DFT results

GeSiCSn (P3m1) by PW91 => density of states within about 0.4 eV of the Fermi level 0.076 states/eV per atom
YLaBr6 (P-6) by GGA-PBEsol => hole mass (harmonic mean over directions) 0.822 m_e
WSeTe, 2D sheet, two layers, turned 180°, Se over a hollow by rVV10 (remark: doubtful) => ionization potential 4.2 eV
Ru2SiP (Pmc21) by SevenNet-l3i5 (machine-learned potential) => elastic Debye temperature 388.8 K